DFT-r2SCAN predicts that Sn on Al's site in NiAl (Pm-3m) (remark: not checked against measurements) has a relative formation energy of Sn (most stable site = 0) under extreme Ni-rich conditions, at which a native defect forms at no energy cost of 0.00 eV, a relative formation energy of Sn (most stable site = 0) under extreme Al-rich conditions, at which a native defect forms at no energy cost of 0.00 eV and a formation energy relative to the most stable Sn site, at the midpoint of the chemical potential range of 0.00 eV. DFT-r2SCAN gives a Sn substitutional on Co in cubic cobalt monosilicide (P2$_{1}$3, cubic) (remark: not checked against measurements; may not be converged with the cell's size) a relative formation energy of Sn (most stable site = 0) under extreme Co-rich conditions, at which a native defect forms at no energy cost of 4.54 eV, a relative formation energy of Sn (most stable site = 0) under extreme Si-rich conditions, at which a native defect forms at no energy cost of 1.19 eV and a formation energy relative to the most stable Sn site, at the midpoint of the chemical potential range of 2.87 eV.